DFT results

compound	case	method	remark	min. d(S–Ti), adsorbate S to surface Ti [angstrom]
atomic S adsorbed on TiN(111), with a full layer of NH in the places of the next N	surface concentration 1.08E14 cm-2	vdW-DF2	an idealized termination; a bond of the surface opens	2.15